crystal	space group	case	method	result
Zr<sub>2</sub>Pt<sub>2</sub>GaBi	I-42d	-	HSE06	harmonic average of the effective mass of holes over crystal directions 0.432 m_0
Ti4RuCoCu2	P4mm	neutral Co-on-Ti antisite (next to 1 Co, 5 Cu and 8 Ti), 32-atom cell, from the pure elements	MACE-MPA-0 (machine-learned potential)	formation energy 0.5 eV
L12 TiIr3	Pm-3m	Rh substituting for Ti, 1 in 8	GGA-PBEsol	average DOS within approximately ±0.4 eV of the Fermi level 0.735 states/eV per atom
Al5N3O3	Pmm2	-	DD-r2SCANH	theoretical largest eigenvalue gap in the neighborhood of the Fermi level 6.662 eV; theoretical E<sub>LUMO</sub> − E<sub>HOMO</sub> 6.662 eV